Computed values

| Formula | Symmetry | Functional | Remark | E_form [eV/atom] |
|---|---|---|---|---|
| ruthenium phosphide RuP4 | No. 20 | r²SCAN+rVV10 | - | -0.51 |
| silver zinc tin sulfide Ag2ZnSnS4 | No. 112 | WC | doubtful: it includes the strain energy of another functional's geometry | -0.38 |